Calculated properties

| formula | symmetry | system | method | remark | result |
|---|---|---|---|---|---|
| monoclinic H2KO3PS | Cm | biaxially strained by +3% in the (001) plane | LDA | - | mean electron mass 0.44 electron masses |
| Al8Pb | I4/mmm | - | PET-MAD-S 1.6 (machine-learned potential) | - | elastic constant C44 26.58 GPa; Poisson's ratio (Hill average) 0.380; longitudinal speed of sound in a polycrystal 4.856 km/s; transverse speed of sound in a polycrystal 2.136 km/s; elastic Debye temperature 275.0 K |
| alpha-manganese(III) oxide | Ia-3 | - | r²SCAN | without LO-TO splitting | top optical phonon 597 cm⁻¹ |
| orthorhombic Cr4Mn3Ru | Pmmm | - | MACE-MPA-0 (machine-learned potential) | without LO-TO splitting | top optical phonon 216 cm⁻¹ |